Calculated properties

## cobalt nickel tin sulfide CoNi$_{8}$Sn$_{2}$S$_{2}$ (space group I-4m2, no. 119)
r²SCAN results
total DOS at the Fermi energy calculated with SOC: 0.49 per eV per atom

## dysprosium rhenium boride DyReB$_{4}$ (space group Pbam, no. 55)
r²SCAN results
remark: 4f levels left out
theoretical bandgap energy: 0.00 eV

## thallium copper cobalt oxide Tl$_{2}$CuCoO$_{4}$ (space group Fddd, no. 70)
r²SCAN+U+rVV10 results
crystal density: 6.43 g/cm3
energy of formation including the spin-orbit interaction: -0.713 eV per atom

## CaMn$_{2}$O$_{2}$(PO$_{4}$)$_{2}$ (space group Fddd, no. 70)
r²SCAN+U results
Mn 3d orbital occupancy per atom: 4.8
mean energy of the filled manganese 3d states measured from the valence band edge: -4.61 eV
P 3p orbital occupancy per atom: 1.0
mean energy of the filled phosphorus 3p states measured from the valence band edge: -6.88 eV
O 2p orbital occupancy per atom: 5.0
mean energy of the filled oxygen 2p states measured from the valence band edge: -4.25 eV

## palladium indium oxide Pd$_{2}$InO$_{4}$ (space group I4$_{1}$/a, no. 88)
r²SCAN results
electric field gradient V$_{zz}$ at In: 12.0 ×10²¹ V/m²
EFG asymmetry (In): 0.00
In quadrupolar coupling constant C$_{Q}$ (absolute value): 224 MHz
In NQR frequency ν$_{NQR}$ (highest line): 37.3 MHz
electric field gradient V$_{zz}$ at O: -7.42 ×10²¹ V/m²
EFG asymmetry (O): 0.37

## Y-Fe-Co compound Y$_{2}$FeCo (space group R3m, no. 160)
r²SCAN+rVV10 results
mean Bader atomic volume of yttrium: 24.7 Å³
mean Bader atomic volume of iron: 19.8 Å³
mean Bader atomic volume of cobalt: 20.6 Å³

## ScCoBN (space group P4/nmm, no. 129)
r²SCAN results
mean Bader atomic volume of scandium: 9.1 Å³
mean Bader atomic volume of cobalt: 11.0 Å³
mean Bader atomic volume of boron: 6.2 Å³
mean Bader atomic volume of nitrogen: 13.4 Å³

## Au-Zn-Al compound Au$_{2}$ZnAl (space group P4mm, no. 99)
r²SCAN results
interband contribution to ε$_{2}$ at 3 eV: 16
interband contribution to ε$_{2}$ at 5 eV: 4.4

## Ti2NiPdAu2Al2 (space group P-4m2)
r²SCAN results
Ti 3d orbital occupancy per atom: 2.9
normalized first moment of the occupied Ti 3d projected density of states about E$_{F}$: -2.26 eV
Ni 3d orbital occupancy per atom: 8.9
normalized first moment of the occupied Ni 3d projected density of states about E$_{F}$: -1.86 eV
Pd 4d orbital occupancy per atom: 9.3
normalized first moment of the occupied Pd 4d projected density of states about E$_{F}$: -3.62 eV

## Sc-W-Fe compound ScWFe$_{4}$ (space group F-43m, no. 216)
r²SCAN results
C$_{abs}$/V of a small sphere in water (400–700 nm): 11 μm²/μm³
C$_{abs}$/V of a small sphere in water (700–1350 nm): 2.8 μm²/μm³

## Sr$_{2}$MgAsP (space group Cmc2$_{1}$, no. 36)
r²SCAN+rVV10 shifted to the HSE06 gap results
refractive index at 589 nm for light polarized along a: 3.13
real part of the refractive index for E ∥ b at 589 nm: 3.06
refractive index for 589 nm light polarised parallel to the c-axis: 3.14

## Ba$_{3}$MgRuIrO$_{9}$ (space group P-3m1, no. 164)
HSE results
theoretical bandgap energy: 1.33 eV

## C$_{14}$H$_{15}$FeNO$_{2}$ (space group P2$_{1}$, no. 4)
r²SCAN+rVV10 results
electron DOS effective mass: 6.9 m₀
conduction band effective density of states N$_{c}$ at 300 K: 4.5e+20 cm^-3
energy separation to the next conduction band: 0.00 eV
density of states effective mass of holes: 25 m₀
N$_{v}$ at 300 K: 3.1e+21 cm^-3
valence-band separation E$_{v1}$ − E$_{v2}$: 0.00 eV

## francium lutetium copper sulfide FrLuCuS$_{3}$ (space group Cmcm, no. 63)
r²SCAN+rVV10 results
magnetic moment: 0.00 μB/atom

## α-PbF$_{2}$
r²SCAN results
band-gap shift per unit pressure: -54.4 meV/GPa
theoretical band-gap deformation potential dE_g/d ln V: 2.81 eV
theoretical slope of the minimum direct gap vs. ln(V/V$_{0}$): 0.62 eV
bulk modulus under hydrostatic loading: 51.7 GPa
experimental value: bulk modulus = 66 GPa (PbCl2 type)

## Tl$_{3}$Ga$_{9}$O$_{2}$S$_{13}$ (space group P-6, no. 174)
r²SCAN results
first-neighbor distance r(Ga–O): 1.89 Å
first-neighbor distance r(Ga–S): 2.23 Å
first-neighbor distance r(Tl–S): 3.36 Å